First-principles data

According to r2SCAN+rVV10, carbon-doped ZrO$_{2}$, monoclinic P21/c polymorph, 3.12% anion-site substitution, 3.12% of O sites vacant as compensation (stress-free, Zr32C2O60 cell) (remark: not checked against measurements) has an average high-frequency dielectric constant ε$_{∞}$ of 5.12.

At the RPBE level, Si at the coincidence interface of Ir(111) with bcc Ta(110) (one solute atom per 0.77 nm², matched at 6:5 surface cells, rotated by 19.5°, Ta strained by 0.8% and -1.3%) (remark: the same calculation in r2SCAN missed its lab check; an idealized interface, with no sites tried inside the Ta; the conductor would break within itself first) shows a Rice-Wang strengthening energy per solute atom (positive = strengthening, negative = embrittling), solute remaining on the Ir surface of -0.59 eV.

At the r2SCAN+rVV10//rev-vdW-DF2 level, the H-transfer step from adsorbed N$_{2}$H$_{4}$ to the Ir(100) surface, N$_{2}$H$_{4}$* → NH$_{2}$NH* + H* (remark: not checked against measurements) shows a reaction energy for separately adsorbed reactants and products of -0.48 eV.

According to DD-PBE0 on HSE06 geometries, Ni on La's site in hexagonal La2O3 (space group P-3m1) (charge -2, spin 1/2, about C1 symmetry, nucleus: La with 7 O at 2.33 to 2.98 Å, 3.51 Å from the atom with the most spin, mean of 2 alike) (remark: hardly checked against measurements for such a metal; the isotropic part lacks core polarization) has a ¹³⁹La isotropic hyperfine coupling constant of -6.23 MHz and an anisotropic ¹³⁹La hyperfine coupling constant b (A∥ = a + 2b) of 0.54 MHz.

According to PBEsol on HSE06 geometries, Os on the Zr site in m-zirconia (charge +2, spin 1, about C1 symmetry, nucleus: O with 1 Os at 2.01 Å and 3 Zr at 2.21 to 2.35 Å, 2.01 Å from the atom with the most spin) has a ¹⁷O isotropic hyperfine coupling constant of -2.02 MHz, an anisotropic ¹⁷O hyperfine coupling constant b (A∥ = a + 2b) of -4.29 MHz, a ¹⁷O quadrupolar coupling constant C$_{Q}$ of -5.15 MHz and a Voronoi spin population of the atom of 0.083 electrons.

At the r2SCAN with HSE06 band edges level, Nb on the Ga site in CuAu-ordered GaAlAs$_{2}$ (an ordered alloy) (remark: less sure for a partly filled d or f shell) shows an E(0/+) - E$_{VBM}$ of 0.56 eV and an E$_{CBM}$ - E(0/+) of 1.28 eV.

At the RPBE//r2SCAN+rVV10 level, the reaction N-H* + Sn(tBu)(NMe2)3 → N-Sn(tBu)(NMe2)2* + HNMe2 (first ligand exchange) on (0001) face of β-Si$_{3}$N$_{4}$ bearing 6.0 NH$_{2}$ and 6.0 NH per 100 Å² (1.50 nm² cell) (remark: not checked against measurements; includes a rearrangement after desorption) shows a desorption energy E$_{des}$ of the gaseous product of -1.89 eV.

According to optB88-vdW//rev-vdW-DF2, the reaction MoI4* + SiI3* → MoI3* + SiI4* on Si-terminated hexagonal MoSi2(10-11) (remark: the same calculation in rev-vdW-DF2 missed its lab check; the surface itself rearranges; an adsorbate has partly split) has a barrier height from the separately adsorbed reactants of 1.58 eV.

At the r2SCAN+rVV10 level, Zn_4 on clean NiAl(110) (unreacted with the surface) (remark: this method missed its lab check; a larger cell may hold a lower, longer shape) shows an E(heaped or upright) − E(flat-lying) of 0.58 eV.

At the HSE06 level, a defect pair of vanadium on the Si site and Sc on the Si site in 4H-silicon carbide (space group P6$_{3}$mc, no. 186) (on the quasi-cubic site of Si and the quasi-cubic site of Si, net spin 0 μB at charge 0 and 1 μB at charge -1, in a metastable form at charge 0) (remark: such barriers missed their lab check, and real ones can be far lower) shows an electron capture barrier E$_{b}$ (classical, CCD, initial charge state q = 0) of 1.06 eV, a Marcus electron-capture barrier, q = 0 of 1.01 eV, a classical hole capture barrier at charge -1 from the configuration coordinate diagram of 1.15 eV and a hole capture barrier from Marcus theory (initial charge state -1) of 1.04 eV.

At the r2SCAN+rVV10 level, AlN in the NaCl (B1) structure containing 16.7% beryllium and 16.7% zirconium on the metal sites (stress-free, one quasi-random Al32Be8Zr8N48 cell) (remark: not checked against measurements) shows an a-axis lattice constant of 4.161 angstrom.

According to r2SCAN+rVV10//rev-vdW-DF2, the reaction Co(tmeda)Cl2* → Co(tmeda)Cl* + Cl* on Si-terminated CoSi2(111) precovered with 2.7 N(CH3)2 per nm² (1.49 nm² cell, tmeda: tetramethylethylenediamine) (remark: the same calculation in rev-vdW-DF2 missed its lab check on clean surfaces' barriers; only an estimate, as no saddle converged) has an apparent activation barrier, referenced to the gas-phase reactant of -1.38 eV.

At the LAK on r2SCAN geometries level, an O atom (bonded to 1 Ga and 3 Zn; 3.89 Å from the defect) at an O vacancy (charge 0; the missing O was bonded to 2 Ga and 1 Zn; nearest metals Zn at 1.5 Å, Ga at 1.9 Å, Ga at 2.4 Å, Zn at 3.2 Å and Zn at 3.4 Å) in non-crystalline Ga-Zn oxide of metal composition Ga:Zn = 1:2 (remark: such values missed their lab check; a learned potential made the glass; the sign means little, as η is near 1) shows a ¹⁷O C_Q of -1.85 MHz.

At the rev-vdW-DF2 level, I* on Al-terminated Al$_{3}$Ta(110) pre-covered with 17.2 Al nm⁻² (1.4 nm² cell) shows a shortest interfacial I–Al bond, adsorbate I to surface Al of 2.76 angstrom.

At the HISS level, a defect pair of a H interstitial defect and C on the Si site in zinc-blende SiGe (an ordered alloy, net spin 1 μB at charge 0 and 0 μB at charge -1, in a metastable form at charge -1) (remark: the same atoms are lower as another defect) shows a ΔQ (0/-1) of 2.64 amu^½ Å and a maximum ionic displacement between the 0 and -1 charge states of 0.24 angstrom.

At the RPBE level, diffusion of the pair of substitutional S and a vacancy on Al sites along the coincidence interface of Al3Sc(111) with N-terminated TiN(111) (matched at 1:4 surface cells, rotated by 0°, TiN strained by -3.4% and -3.4%) (remark: the same calculation in r2SCAN missed its lab check; an idealized interface) shows an activation energy for migration along [10-1] of 1.48 eV, an activation energy for migration along [-12-1] of 1.48 eV, an excess migration barrier over bulk for the easiest direction of 0.25 eV and a migration barrier in the easiest direction minus the bulk's, plus the segregation energy of -0.48 eV.